First-principles data

Co₃NiPd (No. 160) by r2SCAN meta-GGA → magnetic moment 1.30 μB per atom
CCrNNb (No. 160), Mo_Nb, 1-in-7 replacement by r2SCAN+rVV10 (remark: doubtful) → energy of substitution 1.64 eV
B19 PtTi (No. 51), Zr_Ti, with 6.25% zirconium by r2SCAN meta-GGA → unit cell dimension a 4.627 angstrom, b-axis length 2.771 angstrom, c 4.877 angstrom, average distance from the dopant site to its 12 nearest neighbors 2.873 angstrom, relative variation of the volume per atom 1.165 %
PtNi4Cu4 (I4/mmm), (100) surface, 3.8 Å film by HSE06 hybrid DFT (remark: doubtful: it includes the strain energy of another functional's geometry) → E_surf 1.16 J m-2
GaSrZn (No. 44), (100) facet, 4.6 Å slab by r2SCAN meta-GGA → E_surf 0.84 J m-2
Ag₂Rb₂Se₂Te₂Zr (No. 5), Se_Ag⁰ (site 2 of 2), supercell size: 36 atoms, reference: pure elements by DFT-LDA (remark: doubtful: it includes the strain energy of another functional's geometry) → E_form 1.21 eV
ordered WSe₀.₅Te₁.₅ (No. 164), P_Se, 1-in-8 replacement by r2SCAN+rVV10 (remark: doubtful: the moment doesn't fit the electron count, so bands are partly filled on this k-mesh) → total magnetic moment per cell 0.556 Bohr magnetons, largest local magnetic moment (spin contribution) 0.112 Bohr magnetons
A15 trimolybdenum silicide, Hf_Mo, with 16.7% hafnium by r2SCAN meta-GGA → unit cell dimension a 4.951 angstrom, average distance from the dopant site to its 14 nearest neighbors 2.884 angstrom, relative variation of the volume per atom 4.139 %
N₇Ti₆Zr (No. 139), C_N (site 1 of 4), with 14.3% carbon by HSE06 hybrid DFT → density of states within about 0.4 eV of the Fermi energy 0.293 states/eV per atom
As₂GaIn₄Sb₃ (No. 119), Ga_In⁰ (next to 4 Sb), supercell size: 30 atoms, reference: pure elements by SevenNet-0 (machine-learned potential) → E_form -0.10 eV
ordered Hf₀.₂₅Zr₀.₇₅S₂ (No. 10), free-standing 2D crystal, layer number N = 1 by DFT-LDA → harmonic average of the effective mass of holes over crystal directions 0.243 m_e
F₆TiY (No. 225) by DFT (PBEsol) → density of states within about 0.2 eV of the Fermi energy 0.880 states/eV per atom, spin polarization near the Fermi level 100 %, shear modulus (VRH average) 34.31 GPa, VRH Young's modulus 91.38 GPa, elastic modulus C11 233.7 GPa, elastic modulus C12 18.67 GPa
W2Al5 (P4/mbm), neutral Al vacancy (site 2 of 2), 42-atom cell, W-rich by HSE06 hybrid DFT (remark: doubtful: it includes the strain energy of another functional's geometry) → E_form 1.83 eV
CaK₂O₄Sn (No. 10), S_O (next to 1 Ca and 2 Sn), 1-in-16 replacement by BLYP (remark: doubtful: it includes the strain energy of another functional's geometry) → energy of substitution 2.48 eV
CoCu2Al3 (P3m1), (11-20) surface, 8.2 Å film by DFT (PBEsol) → electron work function 4.21 eV
CGe₅Si₄Sn₂ (No. 146) by DFT (PBEsol) → density of states within about 0.4 eV of the Fermi energy 0.170 states/eV per atom
Nb3V2CN4 (P3m1), Bi substituting for Nb (site 1 of 3), 1 in 12 by r2SCAN meta-GGA → unit cell dimension a 2.912 angstrom, c 14.03 angstrom, average distance from the dopant site to its 6 nearest neighbors 2.396 angstrom, relative variation of the volume per atom 2.010 %
La2Cu2GeSn (P-6m2), neutral La vacancy, 24-atom cell by r2SCAN meta-GGA → average displacement of first-nearest-neighbor atoms away from the defect site -0.002 angstrom, maximum displacement of a host atom from its unrelaxed position 0.215 angstrom
Co₂Ni₂Pt, film, in (110) orientation,, around 7 Å in thickness, indices relative to the ordered structure's axes by HSE06 hybrid DFT → calculated electronic band gap 0.00 eV
Si₅Yb₃ (No. 157), Ga_Si (3-fold site), 1-in-15 replacement by r2SCAN meta-GGA → unit cell dimension a 6.716 angstrom, c 4.113 angstrom, average distance from the dopant site to its 3 nearest neighbors 2.415 angstrom, relative variation of the volume per atom 1.746 %
Ga₃Ge₂RuY₃ (No. 189), (101̄0) facet, 6.0 Å slab by DFT (PBEsol) → density of states within about 0.2 eV of the Fermi energy 0.674 states/eV per atom
C₅Ti₂WZr₂ (No. 160), Al_Zr (site 1 of 2), 1-in-8 replacement by DFT (PBEsol) → energy of substitution 3.13 eV
As₂BIn₃Sb₂ (No. 8), (010) facet, 10.5 Å slab by r2SCAN meta-GGA → average nearest-neighbor distance 2.399 angstrom, vertical distance between the film's topmost and bottommost nuclei 9.128 angstrom, minimum nearest-neighbour distance 2.009 angstrom
CdN₆Ta₂Zn₃ (No. 5) by vdW-DF-C09 (remark: doubtful: it includes the strain energy of another functional's geometry) → formation energy per atom -0.76 eV/atom